Compound	Symmetry	Functional	Result	experiment
anti-ReO3 copper nitride	-	HSEsol	calculated direct gap Eg,dir 1.534 eV	Cu3N (Pm-3m): smallest direct gap = 2.22 eV (film, deposited at N2 flow ratio 0.7, 5.0 Pa, Tauc plot)
F5 Sc1 Sr1	P-1, #2	PET-MAD-S 1.6 (machine-learned potential)	cell volume per atom 15.0 Å^3/atom	-